Computed values

Crystal, Symmetry, System, Theory, Remark, Result
Ga2RhSr6, P-62m, -, r²SCAN, -, volume 34.1 Å³ per atom
(100) Ag3MnSe4 surface, I-42m, 8.8 Å thick film, r2SCAN+rVV10, -, work function 5.66 eV
Bi3Hf4Sb5, Fmm2, -, r2SCAN+SOC, -, calculated band gap 0.00 eV
cubic CaF2, -, "Mn(Ca), 1 out of 8", r²SCAN, -, lattice constant a 5.404 Å; mean distance from the doped site to its 8 nearest neighbours 2.285 Å; change in volume per atom -1.910 %
KBaSb, F-43m, "(110) surface, 8.6 Å film", LDA, doubtful: it includes the strain energy of another functional's geometry, surface energy 0.40 J/m²
Ti4C3Bi, R-3m, -, HSE06, doubtful: it includes the strain energy of another functional's geometry, formation energy -0.80 eV per atom
Sn2AsTe, R3m, "Ge(As), 1 out of 7", r²SCAN, -, lattice constant a 4.136 Å; lattice constant c 23.12 Å; mean distance from the doped site to its 6 nearest neighbours 2.897 Å; change in volume per atom -1.793 %
LaCaNaF6, P3, "v(F) (q = 0) (next to 2 Ca, 8 F, 1 La and 1 Na), 27-site supercell", r2SCAN+rVV10, -, net spin moment of the cell 1 μB; largest spin moment on one atom 0.103 μB